DFT results

Calculations on the Cd_Te^0 defect (site 2 of 7) in Cd6HgTe7 (cadmium mercury telluride) (R3m) (42-atom simulation cell) with vdW-DF-cx yield a calculated energy of the lowest unoccupied state relative to the highest occupied state of 0.097 eV.
With r²SCAN, we obtain for Mn3FeC4 (manganese iron carbide) (Pmm2) a formation energy of 0.28 eV/atom.
With PET-OMat-S (machine-learned potential), we obtain for Ba3Mg2As4 (barium magnesium arsenide) (C2/m) a formation energy of -0.98 eV/atom.
With r²SCAN, we obtain for the Va_F^0 defect (site 2 of 2) in F4 H4 O2 Rb1 V1 (C2/c) (24-atom simulation cell) a maximum host-atom displacement of 0.972 Å.